Calculated properties

Calculations on rhombohedral Zn3InAlSe6 (R3) (+3% biaxial strain in the (0001) plane) with DFT (LDA) yield an electron effective mass of 0.11 m₀. With SCAN, we obtain for monoclinic NaAgH2S2 (Pm) an electron effective mass of 0.30 m₀. With DFT (PBEsol), we obtain for Pb2CdS2Se (C2) (remark: doubtful) an electron effective mass of 0.18 m₀. Calculations on tetragonal Rb2CaF2I2 (I4/mmm) with PBEsol+D3 yield an electron effective mass of 0.34 m₀. Calculations on triclinic C8H12S4 (P-1) with r2SCAN+D3(BJ) yield an electron effective mass of 2.50 m₀. With hybrid DFT (HSE06), we obtain for monoclinic ordered CaPb2Se1.5S1.5 (P2/m) an electron effective mass of 0.23 m₀. With DFT (PBEsol), we obtain for LaCdSbS (R-3m) (on the lattice of LaZnSbS) an electron effective mass of 0.17 m₀. Calculations on trigonal ScGe2SbTe5 (P3m1) (at 2 GPa) with TASK (remark: doubtful: the gap is so narrow that the bands may be inverted) yield an electron effective mass of 0.08 m₀. Calculations on SrZrSe3 (Pnma) (+1% uniaxial strain along [001]) with DFT (r2SCAN) yield an electron effective mass of 0.60 m₀. Calculations on monoclinic Pb5Te2I6 (C2/m) with DFT (LDA) yield an electron effective mass of 0.47 m₀. Calculations on δ-GaSe (P63mc) (+3.6% shear strain between [11-20] and [0001]) with r2SCAN+D3(BJ) yield an electron effective mass of 0.14 m₀. Experimentally, unstrained GaSe (hexagonal, P63/mmc) has an electron mass of 1.6 m_e (along c). With WC, we obtain for trigonal LiIrS2 (P-3m1) (remark: doubtful) an electron effective mass of 0.42 m₀. Calculations on CaPb2S3 (I4/mmm) with hybrid DFT (HSE06) yield an electron effective mass of 0.23 m₀. Calculations on monoclinic ordered Bi2S0.5Te2.5 (Cm) with GLLB-SC yield an electron effective mass of 0.18 m₀. With AM05, we obtain for monoclinic Pb3ZrTiSnO9 (Cm) (-1.5% biaxial strain in the (010) plane) an electron effective mass of 0.38 m₀. With DFT (r2SCAN), we obtain for SrBa3Ti4O12 (Amm2) an electron effective mass of 0.66 m₀.